Calculations on YAu2Sb (R3m) with r2SCAN meta-GGA yield a mean Bader basin volume (Y) of 15.8 Å³, a mean Bader basin volume (Au) of 27.1 Å³ and a mean Bader basin volume (Sb) of 26.8 Å³.
Calculations on CaYRhPd (P4mm) with r2SCAN meta-GGA yield a mean Bader basin volume (Ca) of 13.5 Å³, a mean Bader basin volume (Y) of 14.6 Å³, a mean Bader basin volume (Rh) of 27.3 Å³ and a mean Bader basin volume (Pd) of 27.5 Å³.
Calculations on Ca3Pt3Al (Cmcm) with r2SCAN meta-GGA yield a mean Bader basin volume (Ca) of 14.1 Å³, a mean Bader basin volume (Pt) of 33.2 Å³ and a mean Bader basin volume (Al) of 11.6 Å³.
Calculations on LaIrGa5 (P4/mmm) with r2SCAN meta-GGA yield a mean Bader basin volume (La) of 20.7 Å³, a mean Bader basin volume (Ir) of 23.2 Å³ and a mean Bader basin volume (Ga) of 18.5 Å³.
Calculations on Sc5SiS4 (I4/m) with r2SCAN meta-GGA yield a mean Bader basin volume (Sc) of 10.9 Å³, a mean Bader basin volume (Si) of 28.2 Å³ and a mean Bader basin volume (S) of 25.1 Å³.
With r2SCAN+rVV10, we obtain for C8H10N2O2 (P21) a mean Bader basin volume (C) of 9.8 Å³, a mean Bader basin volume (H) of 5.5 Å³, a mean Bader basin volume (O) of 15.0 Å³ and a mean Bader basin volume (N) of 13.7 Å³.
Calculations on BaCaPd2Ga2 (P-3m1) with r2SCAN meta-GGA yield a mean Bader basin volume (Ba) of 28.7 Å³, a mean Bader basin volume (Ca) of 13.2 Å³, a mean Bader basin volume (Pd) of 28.2 Å³ and a mean Bader basin volume (Ga) of 22.2 Å³.
With r2SCAN meta-GGA, we obtain for NH4BPO4F (P213) a mean Bader basin volume (N) of 15.8 Å³, a mean Bader basin volume (H) of 2.9 Å³, a mean Bader basin volume (B) of 1.1 Å³, a mean Bader basin volume (P) of 2.8 Å³, a mean Bader basin volume (O) of 15.6 Å³ and a mean Bader basin volume (F) of 16.7 Å³.
Calculations on Ga5Sn2 (C2/m) with r2SCAN meta-GGA yield a mean Bader basin volume (Ga) of 19.8 Å³ and a mean Bader basin volume (Sn) of 26.5 Å³.
With r2SCAN meta-GGA, we obtain for Mg5Ag4In4 (I4/m) a mean Bader basin volume (Mg) of 8.0 Å³, a mean Bader basin volume (Ag) of 31.8 Å³ and a mean Bader basin volume (In) of 27.5 Å³.
Calculations on Rb2NaAgCl5 (Cmc21) with r2SCAN+rVV10 yield a mean Bader basin volume (Rb) of 27.0 Å³, a mean Bader basin volume (Na) of 9.8 Å³, a mean Bader basin volume (Ag) of 19.1 Å³ and a mean Bader basin volume (Cl) of 33.0 Å³.
Calculations on Ba2Ir3PtSb4 (P-4m2) with r2SCAN meta-GGA yield a mean Bader basin volume (Ba) of 24.3 Å³, a mean Bader basin volume (Ir) of 24.8 Å³, a mean Bader basin volume (Pt) of 24.0 Å³ and a mean Bader basin volume (Sb) of 21.9 Å³.
With r2SCAN meta-GGA, we obtain for Ag5In2Sn2 (P-1) a mean Bader basin volume (Ag) of 19.5 Å³, a mean Bader basin volume (In) of 21.4 Å³ and a mean Bader basin volume (Sn) of 23.6 Å³.
With r2SCAN+rVV10, we obtain for C4H5N3O5 (P-1) a mean Bader basin volume (C) of 7.1 Å³, a mean Bader basin volume (H) of 2.4 Å³, a mean Bader basin volume (O) of 16.3 Å³ and a mean Bader basin volume (N) of 11.3 Å³.
With r2SCAN meta-GGA, we obtain for Sc3ZrAl2 (P4/mmm) a mean Bader basin volume (Sc) of 13.3 Å³, a mean Bader basin volume (Zr) of 30.5 Å³ and a mean Bader basin volume (Al) of 27.3 Å³.
With r2SCAN meta-GGA, we obtain for ScCoAl (Pnma) a mean Bader basin volume (Sc) of 11.1 Å³, a mean Bader basin volume (Co) of 25.0 Å³ and a mean Bader basin volume (Al) of 10.7 Å³.